At the HSE06 hybrid DFT level, InAl2P3 (Cc) shows a theoretical band gap of 2.3 eV.
At the r2SCAN meta-GGA level, zinc tin nitride (P3m1) shows a theoretical band gap of 1.0 eV.
At the HSE06 hybrid DFT level, NiIn15Se16S8 (Cm) shows a theoretical band gap of 1.2 eV.
At the HSE06 hybrid DFT level, ordered CdTe$_{0.75}$S$_{0.25}$ (P-43m) shows a theoretical band gap of 1.4 eV.
At the HSE06 hybrid DFT level, CaAuO2 (C2/m) shows a theoretical band gap of 2.2 eV.
According to HSE06 hybrid DFT, Bi$_8$Al$_7$Cr(BO$_3$)$_{16}$ (P1) has a theoretical band gap of 3.9 eV.
According to HSE06 hybrid DFT, Zn$_{15}$RuO$_{12}$S$_4$ (Cm) has a theoretical band gap of 1.1 eV.
At the HSE06 hybrid DFT level, Li$_{24}$TiNb$_7$O$_{32}$ (Cm) shows a theoretical band gap of 1.7 eV.